DFT results

(100) silicon with a 2×1 dimer reconstruction and every dimer atom singly Cl-terminated, etch step (*Si)2SiCl2 + H2O(g) → (*Si)SiCl2(OH) + *SiH (H2O breaking the Si-Si back bond; once the site has reacted with 1 Cl2), simulation box with 1.18 nm² in-plane area
functional: transition-state theory on HSE06-D3(BJ)//r²SCAN+rVV10
remark: r2SCAN+rVV10 missed its lab check on barriers; includes the strain of a crowded layer
log10(r/s⁻¹) for barrier crossing per vacant site from the gas at 1 Torr and 25 °C: -2.2
log10(r/s⁻¹) for barrier crossing per vacant site from the gas at 1 Torr and 250 °C: -0.7
log10(r/s⁻¹) for barrier crossing per vacant site from the gas at 1 Torr and 600 °C: 0.1
log10(k/s⁻¹) for barrier crossing from the adsorbed state at 25 °C: 3.4

amorphous SiO₂ with an OH coverage of 4.1 nm⁻², etch step (*O)3Si(OH) + HCl(g) → (*O)3SiCl + H2O(g) (HCl replacing OH), initial first coordination shell of one Si: four O neighbors at 1.60, 1.63, 1.64, 1.64 Å, in-plane cell area 1.45 nm²
functional: transition-state theory on r²SCAN+rVV10
remark: this method missed its lab check on barriers; one patch of a glass that a learned potential made; one site of one small amorphous model; the surface is metastable, as it has a lower form
log10(rate/s⁻¹) per free site, from the gas at 1 Torr and 25 °C: -11.6
log10(rate/s⁻¹) per free site, from the gas at 1 Torr and 250 °C: -5.7
log10(rate/s⁻¹) per free site, from the gas at 1 Torr and 600 °C: -2.5
log10(k/s⁻¹) from the adsorbed state at 25 °C: -7.7
log10(k/s⁻¹) from the adsorbed state at 250 °C: 0.7
log10(k/s⁻¹) from the adsorbed state at 600 °C: 5.2